According to PET-MAD-S 1.6 (machine-learned potential), an atomically thin sheet of ordered ScSbSe<sub>0.5</sub>S<sub>1.5</sub>Te has a mixing enthalpy ΔH<sub>mix</sub> with respect to ScSbSe<sub>2</sub>Te and ScSbS<sub>2</sub>Te in the same 2D structure of -20.19 meV atom⁻¹.